Calculated properties

[DFT-LDA] SnBiSbTe4 (R3m): volume = 31.8 Å^3/atom
[DFT (PBEsol)] TiW (Cmmm): volume = 15.6 Å^3/atom
[DFT (PBEsol)] Ge2BiSbTe5 (Cm): volume = 30.5 Å^3/atom
[PET-MAD-S 1.6 (machine-learned potential)] ScInN2 (C2/m): volume = 11.9 Å^3/atom
[PBE+D3(BJ)] CdI2-type magnesium dibromide: volume = 26.3 Å^3/atom
[DFT (PBE)] Cd4Se3S (P-43m): volume = 28.8 Å^3/atom
[PET-OMat-S (machine-learned potential)] AlBP2 (Cm): volume = 16.1 Å^3/atom
[PET-OMat-S (machine-learned potential)] TiGeSi (F222): volume = 15.2 Å^3/atom